Calculated properties

When the recoil ejection of Ga(OH) from the surface of GaN(0001) surface with OH on 75 % of the outermost Ga atoms and H₂O on the remaining 25 % (kick along the outward normal to the group Ga(OH) as a whole, which has 3 Ga-N bonds to the surface and whose Ga lies 2.34 Å below the highest atom, 1.05 nm² cell at 0 K, one trajectory after a recoil of 11.01 eV) is calculated with r2SCAN molecular dynamics, the kinetic energy of the Ga(OH) along the normal (at 11.8 fs) is 9.45 eV, the kinetic energy of the Ga(OH) along the normal (at 22.3 fs) is 6.99 eV, the kinetic energy of the Ga(OH) along the normal (at 37.3 fs) is 4.03 eV, the kinetic energy of the Ga(OH) along the normal (at 56.8 fs) is 1.98 eV, the kinetic energy of the Ga(OH) along the normal (at 82.3 fs) is 1.49 eV and the kinetic energy of the Ga(OH) along the normal (at 112.3 fs) is 0.93 eV.